orthorhombic TiRhNiCu (space group Pmmm), using the HfRhNiCu cell parameters; DFT-HSE06 (remark: without LO-TO splitting); top optical phonon: 218 cm-1
stannite Cu₂ZnSiTe₄ (space group I-42m), at a pressure of 3 GPa; DFT-HSE06 (remark: without LO-TO splitting); top optical phonon: 382 cm-1
CsCl-type RhIn, (110) biaxial strain, ε = -0.8%; HISS (remark: without LO-TO splitting); top optical phonon: 193 cm-1
Hf3S5Te (space group P31m); rVV10 (remark: without LO-TO splitting); top optical phonon: 305 cm-1